First-principles data

Calculations on trigonal Al2CS (P3m1) with PET-MAD-S 1.6+D3(BJ) (machine-learned potential) yield a lowest optical phonon at the zone centre (negative if imaginary) of 152.9 cm⁻¹.
With DFT-r2SCAN, we obtain for bismuth replacing selenium in a sheet of WSSe (14.3% Bi doping) (remark: doubtful) a work function of 4.78 eV.
With DFT-PBEsol, we obtain for Al4PAs3 (Pmm2) (under -2.4% of biaxial strain in the (001) plane) a lattice constant a of 3.889 Å, a lattice constant b of 7.780 Å and a lattice constant c of 5.756 Å.
With DFT-PBE, we obtain for antimony replacing silicon in monoclinic ordered Ge0.75Si0.25O2 (C2/m) (1 out of 4) (remark: doubtful: it includes the strain energy of another functional's geometry) a substitution energy of 6.11 eV.